Task: estimate the PET-MAD-S 1.6 (machine-learned potential) result for orthorhombic RbCaClBr₂ [Cmcm].
Answer: ΔH_f -2.43 eV atom⁻¹

Task: estimate the DFT (LDA) result for orthorhombic Ca₂CdTe₃ [Immm].
Answer: ΔH_f -1.20 eV atom⁻¹

Q: What does MACE-MPA-0 (machine-learned potential) give for rhombohedral LaMgPO [R3̄m]?
A: The ΔH_f is -2.11 eV atom⁻¹.

Q: What does HSE06+D3(BJ) give for monoclinic C₂₀H₁₂I₂N₄O₄ [Cc] (remark: doubtful: the cell isn't fully relaxed)?
A: The ΔH_f is -0.11 eV atom⁻¹.

Task: estimate the SOGGA result for tetragonal Ir₅CoNi₂ [I4/mmm].
Answer: ΔH_f 0.10 eV atom⁻¹

Q: What does r2SCAN+D3(BJ) give for monoclinic Mg₃LuTi₂N₃O₃ [C2/m]?
A: The ΔH_f is -2.33 eV atom⁻¹.

Q: What does DFT (r2SCAN) give for tetragonal Ti₄Ag₃Au₅ [I4mm] (I4mm-ordered, unlike-pair fraction 30%)?
A: The ΔH_f is -0.16 eV atom⁻¹.

Task: estimate the RPA@PBEsol result for L10 FeNi [P4/mmm] (remark: doubtful: it includes the strain energy of another functional's geometry).
Answer: ΔH_f -0.10 eV atom⁻¹

Q: What does BLYP give for monoclinic BaCaRh₂O₈ [C2] (remark: doubtful: it includes the strain energy of another functional's geometry)?
A: The ΔH_f is -1.53 eV atom⁻¹.

Task: estimate the DFT (r2SCAN) result for hexagonal TiMo₂TaS₈ [P6̄m2] (remark: doubtful: it includes the strain energy of another functional's geometry).
Answer: ΔH_f -1.11 eV atom⁻¹

Task: estimate the revTPSS result for InNbO4 [P2/c] (remark: doubtful: it includes the strain energy of another functional's geometry).
Answer: ΔH_f -2.10 eV atom⁻¹

Q: What does MS1 give for CeIrSn3 [I4mm] (remark: doubtful: it includes the strain energy of another functional's geometry)?
A: The ΔH_f is -0.57 eV atom⁻¹.

Task: estimate the SCAN+rVV10 result for CsRb2RhO4 [I-4m2] (remark: doubtful: it includes the strain energy of another functional's geometry).
Answer: ΔH_f -1.30 eV atom⁻¹

Q: What does DFT (LDA) give for rhombohedral In₃AlAs₄ [R3̄m] (remark: doubtful: it includes the strain energy of another functional's geometry)?
A: The ΔH_f is -0.13 eV atom⁻¹.

Q: What does RPA@PBEsol give for rhombohedral BiVH₆ [R3̄] (remark: doubtful: it includes the strain energy of another functional's geometry)?
A: The ΔH_f is 0.52 eV atom⁻¹.

Q: What does DFT (r2SCAN) give for monoclinic Zr₂Fe₂Cu [C2/c]?
A: The ΔH_f is 0.14 eV atom⁻¹.

Q: What does MS-B86bl give for cubic CoCu [Pm3̄m]?
A: The ΔH_f is 0.28 eV atom⁻¹.

Task: estimate the RPA@r2SCAN result for tetragonal NbNiNO [P4/nmm].
Answer: ΔH_f -0.76 eV atom⁻¹

Task: estimate the DFT (PBEsol) result for CoAuSn [I4/mmm].
Answer: ΔH_f -0.01 eV atom⁻¹

Task: estimate the DFT (LDA) result for tetragonal HfScIr₂ [P4₂/mmc] (remark: doubtful: it includes the strain energy of another functional's geometry).
Answer: ΔH_f -0.99 eV atom⁻¹

Task: estimate the DFT (PBEsol) result for Sc6Ru3Au2 [Immm].
Answer: ΔH_f -0.58 eV atom⁻¹

Q: What does DFT (r2SCAN) give for cubic ZrTa₃C₄ [Pm3̄m]?
A: The ΔH_f is -0.81 eV atom⁻¹.

Q: What does DFT (PBEsol) give for hexagonal Sc₃CuSiSe₇ [P6₃]?
A: The ΔH_f is -1.14 eV atom⁻¹.

Task: estimate the DFT (PBEsol) result for cubic Mg₂NiLi [Fm3̄m].
Answer: ΔH_f -0.09 eV atom⁻¹